Computed values

SrIr2In2 (space group I4/mmm) was studied in HSEsol, where its min. optical phonon freq. at Γ (imag. as negative) equals 84.33 cm^-1. Cu2CdSiSe4 (space group I-42m) was studied in PET-OMat-S+D3(BJ) (machine-learned potential), where its min. optical phonon freq. at Γ (imag. as negative) equals 33.93 cm^-1.